Simulation summary

Si, Ru interstitial defect (Ru(i)), charge +1, spin 1/2, about D2d symmetry, nucleus: Ru with 10 Si at 2.44 to 2.77 Å, part of the defect and with the most spin
functional: HSE06
remark: transition-metal guests' couplings missed their lab check; the orbital term is left out, and may be large
isotropic ¹⁰¹Ru hyperfine coupling a: 54.7 MHz
axial ¹⁰¹Ru hyperfine coupling b (A∥ = a + 2b): -19.5 MHz

bare Ru(0001) slab, HfCl4 adsorbed on a full inhibitor layer of CF3COOH (bound by CF3COOH → C2O2F3* + ½ H2; 6.3 per nm²), less one molecule per cell,, cell footprint 1.57 nm²
functional: r2SCAN+rVV10
remark: not checked against measurements
molecular adsorption energy (negative if bound): -0.34 eV

P substituting for Ru at the Σ3 (111)[1-10] symmetric tilt grain boundary in CsCl-type RuAl, solute coverage 3.24 atoms/nm²
functional: LAK + Landauer transport
remark: the same calculation in r2SCAN missed its lab check on pure metals' clean boundaries; may not be converged
specific resistance added to the clean boundary's: 0.64 fΩ m²
specific resistance: 2.17 fΩ m²
mean electron reflection probability: 75.1 %
Landauer conductance per area: 0.3459 ×10¹⁵ S/m²

cubic AlP in F-43m, No. 216, coherent twin interface on the (111) plane, rotation-type twin
functional: LDA on r2SCAN geometries
remark: not checked against measurements
fault energy: 3.8 mJ/m²

hexagonal MoP in P-6m2, No. 187, free-standing (10-10) nanofilm (thickness 0.84 nm), 6 atomic planes, top and bottom surfaces differ, upper one terminated by P
functional: r2SCAN
remark: not checked against measurements
excess energy over the bulk crystal (0 K): 0.495 eV/atom
excess energy per nominal surface area (0 K): 2.31 J/m²

(111) surface of cubic bixbyite In2O3, initially clean, following adsorption of 10.1 HF nm⁻², simulation cell with a 1.78 nm² cross-section parallel to the surface
functional: r2SCAN+rVV10
remark: a rebuilt layer, which a real surface needn't reach
highest occupied level of the slab's upper half (relative to vacuum): -7.61 eV
lowest unoccupied level of the slab's upper half (relative to vacuum): -4.09 eV

monoclinic HfO2(-111) hydroxylated to 2.3 bridged and 2.3 terminal OH groups/nm², surface Hf atom (bonded to 7 O; 1.8 Å below the adsorbate-free surface's top heavy atom) beside reacted SiMe3(OMe) (split into C3H9Si (on O) and CH3O (on Hf)), surface coverage 0.76 nm⁻²
functional: r2SCAN on r2SCAN+rVV10 geometries
remark: other products may be lower
Bader charge of Hf (ground state): 2.68 e
Bader charge of Hf (with the core hole, counting its charge): 2.82 e

the gas-phase protolysis Pt(acac)2 + HCOOH → Pt(HCOO)(acac) + Hacac, Hacac: acetylacetone (enol), acac: acetylacetonate
functional: PBE0-D3(BJ)//ωB97X-D3(BJ)
remark: the same calculation in ωB97M-V missed its lab check on activation energies; the saddle lies below the separated products; part of the path wasn't followed, so the barrier may be higher
activation enthalpy at 298 K (from separated reactants, singlet path): 44.9 kJ/mol